Calculated properties

At the DD-RSH-CAM level, P on Zn's site in MgZn7Se8 in F-43m (an ordered alloy, on the 24g site with 4 Se neighbours at a mean 2.46 Å) shows a distance from the P atom to its nearest neighbour, Se (charge 0) of 2.41 Å, a displacement of the P atom from the lattice site (charge 0) of 0.78 Å, a distance from the P atom to its nearest neighbour, Se (charge -1) of 2.42 Å and a displacement of the P atom from the lattice site (charge -1) of 0.86 Å.
According to DD-RSH-CAM, P in an interstitial position (P(i)) in cristobalite-like GeSe2 in I-42d has a distance from the P atom to its nearest neighbour, Se (charge +3) of 2.41 Å.